Within PET-MAD-S 1.6 (machine-learned potential), HfZrPd₂Cu₂In₂ in P-4m2 is found to have a mixing enthalpy with respect to F-43m ZrPdCuIn and F-43m HfPdCuIn of -1.465 meV/atom.